Relaxed structures from a DFT study of one H2 molecule in amorphous LaAlO3

They can include metastable forms, forms that only their symmetry keeps from distorting, and reference structures, such as a clean host or a free molecule. Many lattices were held, and may come from another functional. Learned potentials proposed many of the starting structures, and made any amorphous part.

A cell of the film with one added H2 (21 Al, 2 H, 21 La and 63 O atoms), relaxed in r2SCAN+rVV10:
107
Lattice="11.3085 -0.0974 0.2055 -0.0969 11.4172 0.0077 0.2044 0.0072 11.6078" pbc="T T T"
O 11.006 3.253 0.397
Al 9.403 4.231 0.485
La 3.554 5.948 0.542
O 0.989 5.959 0.565
O 8.22 5.766 0.656
Al 1.259 10.449 0.673
O 2.414 3.738 0.792
O 6.305 10.064 0.947
O 0.833 0.72 0.96
O 5.286 3.92 0.986
O 3.77 1.293 1.13
O 8.224 3.039 1.154
Al 0.612 4.402 1.349
Al 3.904 2.996 1.415
O 0.185 9.249 1.59
O 5.276 7.04 1.683
La 10.133 7.188 1.766
O 8.754 11.317 1.927
O 10.206 4.843 2.089
Al 7.652 9.975 2.115
O 8.138 8.284 2.212
La 6.929 4.987 2.388
O 2.191 10.483 2.442
La 4.626 10.666 2.485
La 1.611 1.448 2.864
O 1.048 4.064 3.049
La 8.142 1.665 3.14
O 5.923 1.491 3.201
O 3.677 3.191 3.195
O 3.294 5.945 3.183
Al 0.72 9.801 3.152
Al 4.658 7.051 3.357
Al 2.588 4.495 3.787
O 4.006 8.622 3.837
O 6.891 10.209 3.761
O -0.008 11.205 3.86
Al 4.7 2.154 4.226
O 8.132 3.945 4.185
O 6.072 6.391 4.187
O 9.87 6.858 4.185
O 3.606 0.759 4.296
O 0.929 8.456 4.304
La 7.732 7.985 4.717
La 10.336 4.524 4.825
Al 2.6 8.578 4.925
O 0.287 2.201 5.048
O 9.02 1.004 5.26
Al 10.702 0.572 5.371
Al 10.845 7.648 5.437
O 2.266 4.099 5.453
O 5.163 2.798 5.734
Al 3.357 0.169 5.911
O 2.546 10.033 5.895
H 4.418 4.862 5.988
O 9.761 8.914 6.003
H 4.595 5.589 6.081
O 3.006 7.408 6.126
La 6.984 11.308 6.151
Al 1.454 2.739 6.257
La 7.046 4.205 6.338
O 11.26 6.295 6.47
O 7.992 6.403 6.66
O 2.488 1.415 6.796
O 6.7 8.868 6.802
O 4.719 11.342 6.884
O 10.944 -0.04 6.988
O 9.287 3.966 6.986
La 2.081 5.689 7.293
La 4.373 8.876 7.391
Al 9.846 9.94 7.422
O 7.069 1.765 7.534
O 0.785 3.554 7.627
Al 7.063 7.392 7.769
O 5.422 6.705 7.937
O 8.412 10.797 7.948
La 9.441 1.886 8.141
La 4.727 2.127 8.101
La 9.772 5.808 8.585
La 1.244 11.2 8.57
O 6.197 4.062 8.666
O 10.775 9.214 8.68
O 3.544 4.544 8.914
O 2.826 9.575 8.854
Al 5.106 5.388 9.059
O 8.005 7.374 9.237
O 0.845 5.82 9.302
O 11.243 1.378 9.62
O 2.866 1.416 9.788
La 1.379 3.313 9.912
O 5.268 9.044 9.988
La 7.064 10.802 10.024
O 5.458 1.123 10.324
O 8.375 1.336 10.259
O 9.294 4.176 10.254
Al 3.554 9.134 10.367
Al 10.472 9.153 10.401
La 7.05 3.181 10.749
O 5.504 5.958 10.655
Al 1.074 6.881 10.666
O 2.654 7.693 10.833
O 0.465 10.333 10.755
O 10.807 7.543 10.976
O 8.96 9.807 10.972
Al 3.879 0.741 11.053
La 7.037 7.652 11.423
O 3.184 10.481 11.482
La 10.246 0.751 11.662

A cell of the film with one added H2 (21 Al, 2 H, 21 La and 63 O atoms), relaxed in r2SCAN+rVV10:
107
Lattice="11.3085 -0.0974 0.2055 -0.0969 11.4172 0.0077 0.2044 0.0072 11.6078" pbc="T T T"
O 10.99 3.232 0.374
Al 9.393 4.251 0.488
O 1.016 5.934 0.543
La 3.558 5.908 0.503
O 8.163 5.742 0.704
Al 1.22 10.449 0.662
O 2.385 3.703 0.768
O 6.286 9.963 0.911
O 0.81 0.712 1
O 5.234 3.873 0.956
H 6.575 0.883 1.105
O 3.768 1.259 1.158
O 8.27 3.015 1.16
Al 0.601 4.383 1.317
Al 3.854 2.973 1.423
H 6.208 1.441 1.455
O 0.21 9.225 1.589
O 5.29 6.967 1.682
La 10.102 7.186 1.777
O 8.735 11.337 1.867
O 10.229 4.884 2.026
Al 7.631 10.009 2.093
O 8.141 8.343 2.326
La 4.568 10.51 2.435
La 6.892 4.811 2.463
O 2.19 10.475 2.491
La 1.634 1.408 2.892
O 1.001 4.01 3.013
O 3.257 5.916 3.134
La 8.268 1.68 3.187
O 3.572 3.159 3.204
Al 0.711 9.777 3.161
Al 4.662 6.955 3.345
O 6.208 2.484 3.539
O 6.787 10.459 3.659
Al 2.516 4.498 3.752
O 4.024 8.544 3.776
O -0.02 11.178 3.862
O 8.354 4.033 4.224
O 6.044 6.283 4.217
O 9.902 6.879 4.204
O 3.992 0.769 4.293
O 0.942 8.456 4.325
Al 4.709 2.401 4.362
La 7.741 7.89 4.728
La 10.428 4.549 4.9
Al 2.634 8.547 4.887
O 0.305 2.168 5.047
O 9.047 0.959 5.287
Al 10.727 0.539 5.391
O 2.15 4.178 5.417
Al 10.855 7.67 5.469
O 2.668 10.045 5.776
Al 3.487 0.173 5.867
O 4.829 3.105 5.929
O 9.734 8.918 6.009
O 3.026 7.389 6.098
La 6.975 11.265 6.111
Al 1.483 2.739 6.232
La 7.031 4.154 6.255
O 11.274 6.341 6.527
O 7.982 6.367 6.63
O 2.51 1.381 6.69
O 6.682 8.816 6.763
O 10.944 -0.069 7.005
O 9.303 3.966 7.037
O 4.752 11.334 6.965
O 7.048 1.827 7.291
La 2.122 5.683 7.306
La 4.364 8.854 7.397
Al 9.817 9.933 7.438
O 0.85 3.529 7.626
Al 7.033 7.338 7.74
O 5.393 6.631 7.875
O 8.375 10.793 7.941
La 9.405 1.877 8.101
La 4.711 2.153 8.107
La 9.76 5.802 8.586
La 1.236 11.215 8.557
O 6.238 4.024 8.673
O 10.749 9.21 8.692
O 2.759 9.528 8.829
O 3.559 4.518 8.95
Al 5.131 5.346 9.041
O 7.962 7.351 9.213
O 0.844 5.813 9.293
O 11.221 1.386 9.592
O 2.844 1.4 9.802
La 1.377 3.32 9.911
O 5.218 9.036 9.933
La 7.042 10.742 10.022
O 8.333 1.326 10.2
O 5.448 1.08 10.326
O 9.274 4.198 10.274
Al 3.512 9.123 10.342
Al 10.457 9.151 10.412
O 5.522 5.94 10.627
Al 1.068 6.87 10.665
La 7.048 3.181 10.767
O 2.648 7.678 10.833
O 0.434 10.356 10.754
O 10.804 7.54 10.988
O 8.93 9.763 10.982
Al 3.871 0.727 11.059
La 7.045 7.58 11.442
O 3.156 10.462 11.486
La 10.23 0.813 11.633

A cell of the film with one added H2 (21 Al, 2 H, 21 La and 63 O atoms), relaxed in r2SCAN+rVV10:
107
Lattice="11.3085 -0.0974 0.2055 -0.0969 11.4172 0.0077 0.2044 0.0072 11.6078" pbc="T T T"
O 11.009 3.257 0.4
Al 9.406 4.234 0.484
La 3.571 5.939 0.545
O 1.001 5.961 0.554
O 8.226 5.768 0.653
Al 1.241 10.477 0.669
O 2.417 3.736 0.791
O 0.824 0.744 0.955
O 5.289 3.903 0.983
O 6.274 10.053 0.965
O 3.79 1.28 1.131
O 8.232 3.035 1.158
Al 3.902 2.987 1.413
Al 0.618 4.407 1.351
H 2.291 8.017 1.448
O 0.185 9.273 1.592
O 5.336 6.96 1.729
La 10.138 7.193 1.762
O 8.729 11.326 1.911
H 2.815 8.081 1.98
O 10.211 4.852 2.084
Al 7.643 9.972 2.108
O 8.143 8.286 2.211
La 6.934 4.978 2.385
O 2.188 10.523 2.463
La 4.632 10.689 2.527
La 1.606 1.463 2.87
O 1.053 4.078 3.056
La 8.158 1.671 3.158
O 3.675 3.185 3.188
O 3.317 5.928 3.21
Al 0.72 9.82 3.158
O 5.943 1.494 3.336
Al 4.692 7.005 3.401
Al 2.597 4.489 3.802
O 4.039 8.596 3.842
O 6.894 10.2 3.76
O -0.022 11.215 3.861
O 8.128 3.952 4.195
O 9.873 6.863 4.179
O 3.585 0.797 4.323
Al 4.679 2.199 4.285
O 6.085 6.335 4.261
O 0.936 8.453 4.287
La 7.744 7.986 4.713
La 10.328 4.527 4.843
Al 2.61 8.549 4.908
O 0.291 2.207 5.048
O 9.026 1.011 5.271
Al 10.706 0.578 5.379
Al 10.851 7.65 5.431
O 2.289 4.097 5.47
O 5.075 2.948 5.771
Al 3.337 0.155 5.916
O 2.558 10.008 5.869
O 9.769 8.921 5.994
O 3.019 7.374 6.101
La 6.98 11.294 6.136
Al 1.46 2.736 6.262
La 6.989 4.297 6.312
O 11.265 6.296 6.464
O 8.032 6.435 6.652
O 2.47 1.397 6.812
O 6.689 8.862 6.805
O 4.716 11.338 6.86
O 10.944 -0.039 6.991
O 9.253 3.982 6.985
La 2.09 5.677 7.294
La 4.368 8.852 7.371
Al 9.845 9.942 7.419
O 7.039 1.749 7.491
O 0.773 3.555 7.618
Al 7.064 7.386 7.761
O 5.438 6.63 7.863
O 8.408 10.793 7.944
La 9.408 1.895 8.12
La 4.729 2.131 8.087
La 9.766 5.795 8.578
La 1.229 11.209 8.583
O 6.215 4.045 8.676
O 10.764 9.213 8.683
O 2.833 9.595 8.828
O 3.552 4.527 8.901
Al 5.114 5.37 9.049
O 7.985 7.359 9.239
O 0.82 5.791 9.289
O 11.22 1.389 9.614
O 2.855 1.413 9.802
La 1.371 3.307 9.909
O 5.258 9.026 9.97
La 7.053 10.789 10.008
O 8.359 1.327 10.243
O 5.455 1.103 10.318
O 9.288 4.167 10.257
Al 3.541 9.124 10.341
Al 10.458 9.151 10.403
O 5.5 5.965 10.638
Al 1.073 6.859 10.64
O 2.665 7.646 10.734
La 7.048 3.172 10.751
O 0.436 10.349 10.759
O 10.819 7.544 10.974
O 8.932 9.774 10.977
Al 3.877 0.726 11.052
La 7.045 7.646 11.426
O 3.158 10.463 11.471
La 10.23 0.775 11.657

A cell of the film with one added H2 (21 Al, 2 H, 21 La and 63 O atoms), relaxed in r2SCAN+rVV10:
107
Lattice="11.3085 -0.0974 0.2055 -0.0969 11.4172 0.0077 0.2044 0.0072 11.6078" pbc="T T T"
O 11.039 3.296 0.382
Al 9.416 4.24 0.472
O 8.237 5.764 0.636
O 1.008 6.007 0.593
La 3.572 5.976 0.565
Al 1.257 10.457 0.664
O 2.435 3.774 0.786
O 0.855 0.734 0.936
O 5.312 3.918 0.999
O 6.278 10.051 0.95
O 3.763 1.308 1.129
O 8.259 3.023 1.161
Al 0.646 4.441 1.346
Al 3.914 3.011 1.418
O 0.181 9.266 1.59
O 5.333 6.995 1.723
La 10.147 7.196 1.768
O 8.727 11.33 1.898
O 10.215 4.846 2.082
Al 7.646 9.97 2.093
O 8.139 8.283 2.216
La 6.958 4.994 2.385
O 2.196 10.485 2.436
H 10.401 2.596 2.49
La 4.617 10.685 2.502
La 1.619 1.467 2.855
H 10.477 1.988 2.939
O 1.064 4.109 3.057
O 5.816 1.454 3.243
La 8.025 1.611 3.163
O 3.666 3.212 3.191
O 3.302 5.966 3.196
Al 0.725 9.811 3.152
Al 4.69 7.031 3.394
O 6.91 10.239 3.747
Al 2.6 4.52 3.808
O 4.038 8.618 3.835
O 0.005 11.218 3.862
O 8.104 3.923 4.185
O 9.862 6.846 4.18
O 3.527 0.801 4.331
Al 4.638 2.185 4.273
O 6.081 6.348 4.252
O 0.931 8.444 4.282
La 7.747 7.997 4.71
La 10.314 4.49 4.824
Al 2.607 8.552 4.896
O 0.304 2.212 5.064
O 9.022 1.007 5.249
Al 10.708 0.585 5.371
Al 10.848 7.633 5.426
O 2.32 4.098 5.475
O 5.131 2.892 5.749
Al 3.319 0.151 5.925
O 2.543 10 5.878
O 9.774 8.911 5.991
O 3.029 7.368 6.08
La 6.986 11.287 6.166
Al 1.472 2.745 6.269
La 6.988 4.311 6.308
O 11.266 6.284 6.461
O 8.034 6.439 6.639
O 2.474 1.403 6.833
O 6.693 8.861 6.804
O 4.708 11.328 6.854
O 10.945 -0.039 6.985
O 9.241 3.975 6.979
La 2.091 5.69 7.291
La 4.366 8.848 7.362
Al 9.856 9.936 7.414
O 7.04 1.706 7.548
O 0.774 3.578 7.615
Al 7.068 7.383 7.756
O 5.443 6.624 7.856
O 8.42 10.78 7.952
La 9.419 1.894 8.134
La 4.737 2.126 8.09
La 9.781 5.792 8.572
La 1.231 11.2 8.59
O 6.228 4.045 8.673
O 10.768 9.21 8.685
O 2.819 9.552 8.829
O 3.564 4.513 8.87
Al 5.118 5.364 9.044
O 7.994 7.336 9.231
O 0.868 5.82 9.316
O 11.233 1.392 9.617
O 2.865 1.416 9.787
La 1.393 3.314 9.895
O 5.271 9.033 9.953
La 7.059 10.807 10.019
O 9.301 4.161 10.244
O 5.461 1.128 10.337
O 8.378 1.331 10.259
Al 3.559 9.139 10.345
Al 10.454 9.152 10.405
O 5.485 5.97 10.634
Al 1.089 6.895 10.671
La 7.059 3.176 10.754
O 2.671 7.701 10.836
O 0.439 10.343 10.759
O 10.818 7.546 10.979
O 8.922 9.754 10.98
Al 3.876 0.749 11.056
La 7.053 7.649 11.411
O 3.179 10.484 11.461
La 10.25 0.799 11.683

A cell of the film with one added H2 (21 Al, 2 H, 21 La and 63 O atoms), relaxed in r2SCAN+rVV10:
107
Lattice="11.4109 -0.0648 0.4733 -0.0711 11.2932 -0.0575 0.4808 -0.0543 11.5943" pbc="T T T"
La 0.88 8.655 0.45
H 7.67 7.129 0.672
O 6.008 9.343 0.833
O 9.4 2.695 0.946
La 4.633 11.245 0.89
La 8.197 9.648 1.002
Al 1.257 2.424 1.089
O 4.904 2.61 1.3
La 8.176 4.631 1.396
H 7.424 7.168 1.393
Al 0.504 5.585 1.525
Al 9.822 1.128 1.592
O 2.404 1.191 1.707
O 1.27 4.031 1.848
O 1.582 6.91 2.04
La 3.582 4.731 2.219
O 0.531 10.127 2.247
O 4.931 6.717 2.389
O 11.348 1.51 2.539
O 8.835 0.148 2.691
Al 1.231 0.403 2.749
Al 5.712 2.465 2.829
O 10.113 8.079 2.786
O 10.426 5.269 2.909
O 7.173 3.353 3.034
O 5.398 0.823 3.426
O 7.833 6.314 3.355
Al 9.522 6.625 3.548
Al 2.15 7.437 3.634
Al 5.046 7.956 3.655
O 6.235 9.322 3.75
O 3.419 8.649 3.798
O 4.674 3.483 3.877
Al 11.022 9.105 3.891
O 2.672 5.902 4.252
Al 9.073 0.08 4.426
O 1.696 0.31 4.421
O 0.808 8.31 4.402
Al 5.985 10.915 4.455
La 10.897 3.401 4.613
La 6.391 4.908 4.769
O 1.788 3.238 4.937
O 9.816 9.885 4.873
O 9.94 1.405 5.117
O 5.508 7.228 5.206
O 7.563 -0.001 5.309
La 3.656 1.86 5.256
O 9.676 6.795 5.309
O 8.673 4.108 5.51
La 7.721 8.422 5.506
Al 2.275 4.848 5.568
La 2.601 9.805 5.879
O 4.886 10.861 5.864
O 0.69 5.322 6.129
Al 8.911 5.583 6.367
O 5.787 3.01 6.527
O 3.591 4.745 6.726
O 7.37 6.268 6.761
La 11.615 0.781 6.878
O 2.552 0.817 6.97
O 2.41 7.828 7.047
O 0.396 9.882 6.993
La 8.04 2.101 7.07
La 11.238 7.567 7.058
O 10.565 2.88 7.21
O 6.655 9.185 7.426
Al 5.515 10.551 7.518
La 4.95 7.101 7.617
Al 4.785 3.866 7.685
Al 11.215 4.372 7.823
O 9.841 5.485 7.83
O 9.206 8.345 8.117
O 4.222 9.669 8.346
O 6.447 0.515 8.391
O 5.553 5.094 8.657
O 9.12 0.729 8.849
Al 2.044 7.945 8.754
Al 7.668 8.744 8.839
O 0.544 4.051 8.85
O 0.518 7.095 8.937
O 3.95 3.033 8.994
O 7.926 3.195 9.201
O 11.728 0.84 9.265
La 2.514 1.222 9.283
La 7.903 5.526 9.334
O 3.381 7.14 9.552
O 6.617 7.553 9.574
La 10.587 10.08 9.59
Al 7.616 0.294 9.718
O 1.852 9.476 9.7
La 2.48 4.852 9.925
Al 3.615 9.744 10.02
O 8.069 9.926 10.064
La 10.318 2.448 10.192
O 4.076 0.094 10.541
La 5.848 3.079 10.678
Al 10.932 6.639 10.834
O 9.677 5.466 10.919
O 1.627 2.631 10.992
O 6.95 0.935 11.198
O 10.537 8.288 11.403
O 6.928 4.992 11.492
O 0.799 6.129 11.484
O 4.059 5.038 11.571
La 5.35 7.195 11.6
O 3.726 9.015 11.637
O 10.358 -0.006 11.79

A cell of the film with one added H2 (21 Al, 2 H, 21 La and 63 O atoms), relaxed in r2SCAN+rVV10:
107
Lattice="11.4109 -0.0648 0.4733 -0.0711 11.2932 -0.0575 0.4808 -0.0543 11.5943" pbc="T T T"
La 0.906 8.649 0.447
O 6.062 9.266 0.836
O 9.368 2.684 0.941
La 4.687 11.225 0.866
Al 1.253 2.436 1.108
La 8.245 9.527 1.075
O 4.927 2.63 1.293
La 8.171 4.675 1.393
Al 0.501 5.59 1.529
Al 9.774 1.116 1.598
O 2.419 1.245 1.775
O 1.243 4.035 1.883
O 1.581 6.911 2.046
La 3.567 4.716 2.229
O 0.558 10.122 2.26
O 4.894 6.702 2.403
O 11.331 1.492 2.518
O 8.815 0.125 2.709
Al 1.228 0.412 2.763
Al 5.723 2.471 2.824
O 10.099 8.114 2.781
O 10.416 5.292 2.9
O 7.177 3.373 3.026
O 7.83 6.35 3.263
O 5.411 0.825 3.408
Al 9.509 6.649 3.528
Al 2.155 7.436 3.641
Al 5.043 7.958 3.647
O 6.23 9.329 3.744
O 3.417 8.655 3.809
O 4.681 3.481 3.879
Al 11.032 9.115 3.898
O 2.673 5.901 4.26
Al 9.071 0.079 4.44
O 1.669 0.313 4.442
O 0.804 8.3 4.405
Al 5.985 10.922 4.449
La 10.89 3.407 4.603
La 6.392 4.923 4.747
O 1.781 3.243 4.939
O 9.826 9.89 4.886
O 9.934 1.412 5.122
La 3.637 1.857 5.238
O 5.518 7.231 5.195
O 7.559 -0.009 5.32
O 9.651 6.81 5.291
O 8.674 4.122 5.486
La 7.713 8.439 5.508
Al 2.27 4.851 5.576
La 2.592 9.808 5.89
O 4.877 10.876 5.851
O 0.681 5.327 6.123
Al 8.905 5.591 6.355
O 5.797 3.022 6.517
O 3.582 4.739 6.739
O 7.363 6.268 6.751
La 11.603 0.788 6.899
O 2.543 0.831 6.975
O 2.402 7.82 7.034
O 0.38 9.887 7
La 8.033 2.116 7.074
La 11.225 7.575 7.053
O 10.547 2.886 7.218
O 6.646 9.196 7.415
Al 5.51 10.564 7.504
La 4.951 7.097 7.612
Al 4.793 3.864 7.681
Al 11.209 4.378 7.819
O 9.837 5.493 7.816
O 9.187 8.34 8.119
O 4.217 9.68 8.329
O 6.446 0.524 8.378
O 5.566 5.089 8.656
Al 2.042 7.91 8.742
O 0.544 4.043 8.841
Al 7.649 8.755 8.835
O 9.113 0.743 8.854
O 0.512 7.066 8.922
O 3.971 3.027 8.997
O 7.932 3.222 9.221
O 11.718 0.836 9.304
La 2.514 1.23 9.288
La 7.912 5.56 9.328
O 3.383 7.107 9.533
O 6.591 7.561 9.55
La 10.559 10.078 9.599
Al 7.606 0.297 9.716
O 1.861 9.429 9.678
La 2.483 4.837 9.921
Al 3.613 9.734 10.004
O 8.053 9.93 10.058
La 10.295 2.476 10.191
O 4.068 0.082 10.548
La 5.845 3.128 10.686
Al 10.945 6.617 10.829
O 9.697 5.436 10.909
O 1.661 2.667 11.012
O 6.914 0.946 11.179
H 1.024 -0.04 11.42
O 10.539 8.259 11.406
O 6.932 5.104 11.501
O 0.814 6.122 11.482
H 1.767 -0.042 11.578
O 4.069 5.001 11.57
La 5.363 7.167 11.604
O 3.744 9.01 11.623
O 10.302 -0.053 11.819

A cell of the film with one added H2 (21 Al, 2 H, 21 La and 63 O atoms), relaxed in r2SCAN+rVV10:
107
Lattice="11.4109 -0.0648 0.4733 -0.0711 11.2932 -0.0575 0.4808 -0.0543 11.5943" pbc="T T T"
La 0.874 8.655 0.449
O 6.062 9.291 0.826
La 4.648 11.235 0.849
O 9.357 2.587 0.937
H 7.069 0.967 1.127
Al 1.286 2.424 1.096
La 8.258 9.473 1.128
O 4.915 2.627 1.292
La 8.191 4.626 1.399
Al 0.518 5.58 1.527
Al 9.864 1.042 1.604
O 2.432 1.185 1.714
H 7.199 0.761 1.856
O 1.274 4.027 1.871
O 1.576 6.917 2.045
La 3.58 4.739 2.227
O 0.563 10.115 2.267
O 4.903 6.718 2.404
O 11.378 1.502 2.533
O 8.998 0.012 2.76
Al 1.254 0.399 2.755
Al 5.696 2.465 2.832
O 10.08 8.126 2.807
O 10.433 5.285 2.899
O 7.16 3.356 3.029
O 7.84 6.326 3.233
O 5.341 0.843 3.469
Al 9.512 6.636 3.527
Al 2.157 7.448 3.634
Al 5.043 7.972 3.647
O 6.239 9.334 3.725
O 3.418 8.669 3.803
O 4.667 3.498 3.879
Al 11.029 9.122 3.917
O 2.692 5.92 4.255
O 1.675 0.332 4.438
O 0.809 8.304 4.409
Al 5.969 10.917 4.45
Al 9.112 0.045 4.491
La 10.917 3.395 4.618
La 6.388 4.93 4.736
O 1.804 3.269 4.949
O 9.864 9.869 4.98
O 9.933 1.41 5.154
O 5.524 7.247 5.194
O 7.56 -0.023 5.295
La 3.643 1.865 5.261
O 9.64 6.806 5.289
O 8.68 4.122 5.47
La 7.708 8.436 5.518
Al 2.285 4.882 5.578
O 4.862 10.843 5.846
La 2.582 9.812 5.886
O 0.692 5.358 6.115
Al 8.904 5.584 6.353
O 5.789 3.059 6.504
O 3.59 4.798 6.755
O 7.358 6.254 6.752
La 11.592 0.78 6.922
O 2.535 0.821 6.982
La 8.034 2.145 7.045
O 2.391 7.833 7.042
O 0.384 9.883 7.042
La 11.206 7.593 7.053
O 10.58 2.909 7.192
O 6.628 9.182 7.417
Al 5.489 10.549 7.493
La 4.936 7.107 7.616
Al 4.792 3.891 7.681
Al 11.229 4.399 7.808
O 9.843 5.498 7.811
O 9.168 8.332 8.134
O 6.449 0.534 8.284
O 4.199 9.679 8.336
O 5.555 5.104 8.682
Al 2.015 7.939 8.746
O 9.114 0.776 8.827
O 0.566 4.055 8.827
Al 7.634 8.769 8.843
O 0.504 7.069 8.93
O 3.954 3.036 8.976
O 7.937 3.261 9.174
O 11.703 0.851 9.315
La 2.506 1.226 9.293
La 7.923 5.581 9.332
O 3.369 7.161 9.545
Al 7.583 0.327 9.637
O 6.582 7.574 9.562
La 10.541 10.086 9.629
O 1.825 9.454 9.715
La 2.491 4.859 9.906
Al 3.593 9.712 10.015
O 8.028 9.977 10.035
La 10.294 2.513 10.179
O 4.04 0.063 10.545
La 5.826 3.181 10.673
Al 10.941 6.575 10.829
O 9.737 5.341 10.892
O 6.816 1.032 11.021
O 1.657 2.656 11.004
O 10.481 8.195 11.418
O 6.96 5.126 11.519
O 0.823 6.113 11.481
O 4.074 5.015 11.561
La 5.369 7.194 11.614
O 3.723 9.009 11.647
O 10.307 11.134 11.799

A cell of the film with one added H2 (21 Al, 2 H, 21 La and 63 O atoms), relaxed in r2SCAN+rVV10:
107
Lattice="11.4109 -0.0648 0.4733 -0.0711 11.2932 -0.0575 0.4808 -0.0543 11.5943" pbc="T T T"
La 0.982 8.657 0.446
H 10.656 3.796 0.705
O 6.103 9.195 0.828
O 9.167 2.529 0.941
La 4.733 11.159 0.87
Al 1.315 2.377 1.073
La 8.294 9.464 1.071
O 4.934 2.584 1.279
La 8.15 4.628 1.381
Al 0.527 5.571 1.481
Al 9.784 1.036 1.583
O 2.434 1.158 1.748
O 1.284 4.004 1.806
O 1.611 6.878 2.031
La 3.581 4.697 2.212
O 0.53 10.101 2.243
O 4.918 6.664 2.395
O 11.345 1.483 2.472
O 8.868 0.023 2.709
Al 1.219 0.38 2.741
Al 5.721 2.438 2.816
O 10.057 8.092 2.801
O 10.457 5.265 2.885
O 7.16 3.356 3.044
O 7.84 6.28 3.265
O 5.43 0.789 3.396
Al 9.517 6.596 3.521
Al 2.165 7.4 3.627
Al 5.059 7.925 3.635
O 6.245 9.295 3.735
O 3.43 8.619 3.781
O 4.665 3.44 3.866
Al 11.025 9.083 3.892
O 2.667 5.867 4.259
Al 9.095 0.033 4.443
O 1.666 0.285 4.417
O 0.814 8.27 4.38
Al 6.004 10.889 4.439
La 10.904 3.382 4.606
La 6.388 4.88 4.747
O 1.78 3.219 4.92
O 9.86 9.864 4.926
O 9.947 1.386 5.1
La 3.63 1.811 5.209
O 5.523 7.201 5.186
O 7.578 -0.04 5.311
O 9.665 6.749 5.284
O 8.689 4.07 5.496
La 7.732 8.392 5.496
Al 2.28 4.816 5.578
O 4.891 10.844 5.836
La 2.609 9.77 5.863
O 0.716 5.285 6.19
Al 8.908 5.547 6.354
O 5.819 2.984 6.504
O 3.605 4.704 6.723
O 7.365 6.225 6.742
La 11.604 0.731 6.878
O 2.547 0.786 6.943
La 11.239 7.536 7.033
O 2.431 7.798 7.028
O 0.426 9.839 6.995
La 8.046 2.077 7.058
O 10.581 2.841 7.237
O 6.66 9.156 7.394
Al 5.53 10.527 7.482
La 4.955 7.055 7.599
Al 4.806 3.816 7.666
O 9.834 5.457 7.816
Al 11.202 4.342 7.862
O 9.197 8.302 8.072
O 4.238 9.651 8.314
O 6.46 0.486 8.363
O 5.56 5.04 8.658
Al 2.056 7.937 8.733
O 9.122 0.675 8.825
Al 7.668 8.705 8.808
O 0.454 4.079 8.941
O 0.489 7.161 8.906
O 3.967 2.967 8.962
O 7.969 3.166 9.221
O 11.737 0.795 9.275
La 2.549 1.131 9.266
La 7.916 5.513 9.328
O 3.377 7.098 9.524
O 6.599 7.516 9.523
La 10.597 10.026 9.591
Al 7.618 0.227 9.696
O 1.911 9.465 9.698
La 2.517 4.791 9.894
Al 3.679 9.704 10.002
O 8.077 9.868 10.039
La 10.269 2.341 10.182
O 4.137 0.048 10.546
La 5.855 3.038 10.666
Al 10.962 6.707 10.834
O 1.761 2.552 10.972
O 9.602 5.674 10.979
O 6.937 0.88 11.16
O 10.634 8.345 11.436
O 6.917 5.008 11.49
O 0.865 6.208 11.452
O 4.06 4.981 11.551
La 5.396 7.122 11.591
O 3.811 8.977 11.617
O 10.354 -0.088 11.78
H 11.304 4.315 11.845

A cell of the film with one added H2 (21 Al, 2 H, 21 La and 63 O atoms), relaxed in r2SCAN+rVV10:
107
Lattice="11.3335 0.2882 -0.0086 0.2871 11.6971 -0.0425 -0.0135 -0.0481 11.3917" pbc="T T T"
O 6.23 4.012 -0.017
Al 6.624 5.731 0.027
O 0.766 9.898 -0.02
Al 2.507 9.644 0.071
O 3.053 8.007 0.402
Al 10.671 9.235 0.42
La 11.22 1.086 0.647
Al 2.295 3.801 0.571
H 7.129 1.033 0.736
O 4.952 1.396 0.788
O 8.079 6.325 0.848
O 9.488 3.06 0.932
O 5.427 6.723 0.87
H 7.814 0.862 1.031
La 10.275 5.289 1.042
O 1.542 5.324 1.056
O 1.189 2.631 1.229
Al 5.34 3.068 1.203
O 3.206 10.8 1.164
O 3.756 3.716 1.517
Al 4.081 7.462 1.732
La 5.684 11.015 2.065
O 9.382 0.455 2.19
O 10.499 9.429 2.233
O 7.67 9.757 2.36
O 4.963 8.763 2.558
O 6.328 3.039 2.659
La 7.173 7.538 2.709
Al 9.165 10.595 2.679
Al 1.825 5.709 2.814
Al 2.473 10.726 2.761
O 0.936 0.236 2.878
O 3.363 6.55 3.023
La 2.558 2.052 3.108
La 8.764 2.65 3.091
O 9.46 4.938 3.2
O 0.441 6.712 3.157
Al 0.322 8.404 3.422
O 1.878 9.227 3.419
O 3.815 11.27 3.758
O 6.588 0.494 3.946
O 2.106 4.319 3.9
Al 6.035 2.148 4.161
O 9.017 10.63 4.475
O 4.399 2.375 4.62
O 5.897 6.979 4.598
O 8.907 7.469 4.592
Al 9.646 5.779 4.711
La 4.434 5 4.801
La 4.075 8.838 4.819
O 11.041 9.111 5.083
La 0.313 11.552 5.125
O 9.789 1.937 5.158
O 7.185 2.909 5.195
O 1.69 1.504 5.294
Al 9.276 9.061 5.297
Al 7.407 11.113 5.258
O 11.141 5.65 5.603
O 5.779 10.407 5.684
O 8.597 5.093 5.973
La 1.326 3.627 6.137
O 3.108 7.035 6.074
La 3.713 0.538 6.219
Al 8.382 2.153 6.204
O 7.908 9.431 6.369
O 2.456 10.504 6.469
O 7.485 0.612 6.625
La 7.311 6.838 6.571
O 3.383 4.091 6.651
La 0.758 7.221 6.691
O 5.396 5.616 7.04
Al 4.223 6.885 7.413
O 5.216 8.363 7.448
Al 6.356 9.758 7.396
O 11.09 11.87 7.396
O 9.51 7.134 7.749
O 9.009 2.549 7.818
La 10.061 4.835 7.861
O 5.676 11.309 8.103
Al 6.725 0.79 8.233
O 0.432 2.487 8.229
O 0.902 5.406 8.156
Al 10.428 1.594 8.347
O 3.286 1.791 8.354
La 4.563 3.99 8.615
La 1.411 10.433 8.593
O 6.189 2.383 8.685
O 0.985 8.225 8.726
O 3.71 6.55 9.046
O 7.228 9.226 8.991
Al 1.831 2.222 9.277
O 7.578 0.314 9.674
O 6.679 6.396 9.81
La 8.858 7.444 9.89
O 3.355 9.902 9.942
O 10.136 1.408 10.038
O 9.429 4.939 10.072
La 1.572 6.447 10.113
La 5.153 8.236 10.097
La 4.152 0.324 10.248
O 1.692 0.736 10.207
O 2.424 3.652 10.208
La 8.223 2.721 10.339
Al 7.686 10.412 10.287
O 9.146 9.707 11.032
O 6.119 10.304 11.159
O 10.817 7.503 11.325
